DFT results

- ZrMn₂As₂ in I4/mmm: r2SCAN calculated band gap Eg 0.00 eV